{"formula": "BaAuSi", "sg": "P-6m2", "xc": "r²SCAN", "EFG tensor eigenvalue V_zz for Au [×10²¹ V/m²]": 29.5, "electric field gradient asymmetry η at the gold nucleus": 0.00}
{"formula": "LaPdPtZn2", "sg": "Imm2", "xc": "r²SCAN", "EFG tensor eigenvalue V_zz for Pt [×10²¹ V/m²]": -28.4, "electric field gradient asymmetry η at the platinum nucleus": 0.18}
{"formula": "monoclinic Hf2RhAu6", "sg": "C2/m", "xc": "r²SCAN", "EFG tensor eigenvalue V_zz for Hf [×10²¹ V/m²]": -4.28, "electric field gradient asymmetry η at the hafnium nucleus": 0.16}
{"formula": "monoclinic Sr8InSn2", "sg": "C2/m", "xc": "r²SCAN", "EFG tensor eigenvalue V_zz for In [×10²¹ V/m²]": 8.25, "electric field gradient asymmetry η at the indium nucleus": 0.49, "In NQCC (absolute value) [MHz]": 154, "highest pure quadrupole resonance frequency of indium [MHz]": 25.2, "EFG tensor eigenvalue V_zz for Sn [×10²¹ V/m²]": -2.97, "electric field gradient asymmetry η at the tin nucleus": 0.54}